When tetragonal Hf$_{2}$CrB$_{2}$ (P4/mbm) is calculated with r²SCAN, the electronic DOS at the Fermi energy is 0.40 per eV per atom.
We ran r²SCAN on tetragonal MgRh$_{2}$Si$_{2}$ (I4/mmm) and found that its intensity reflection coefficient at 450 nm is 50 %, its intensity reflection coefficient at 550 nm is 56 %, its intensity reflection coefficient at 633 nm is 54 % and its intensity reflection coefficient at 650 nm is 53 %.
We ran r²SCAN on trigonal Ti$_{2}$N (P$\bar{3}$m1) and found that its ρλ product along the least favorable axis is 11.9 ×10⁻¹⁶ Ω m² and its transport spin polarisation is -1 %.
We ran HSE on rhombohedral Ba$_{4}$Ru$_{3}$TaO$_{12}$ (R$\bar{3}$m) and found that its calculated minimum direct band gap is 1.62 eV.
When rhombohedral Ba$_{3}$Zr$_{2}$S$_{6}$ (R$\bar{3}$c) is calculated with r2SCAN+rVV10, the intensity reflection coefficient at 450 nm is 21 %, the intensity reflection coefficient at 550 nm is 17 %, the intensity reflection coefficient at 633 nm is 14 % and the intensity reflection coefficient at 650 nm is 13 %.
We ran r2SCAN+rVV10 on Rb3Sc3HfS8 (R-3m) and found that its hull distance is 2 meV atom⁻¹, its E$_{coh}$ is 5.11 eV atom⁻¹, its density ρ is 3.64 g cm⁻³ and its spin-orbit-corrected formation energy per atom is -2.011 eV atom⁻¹.
We ran r2SCAN+rVV10 on monoclinic SrSbAs (P2$_{1}$/m) and found that its B$_{0}$ is 42 GPa.
We ran HSE on InPuF6 (Fm-3m) and found that its calculated minimum direct band gap is 3.46 eV.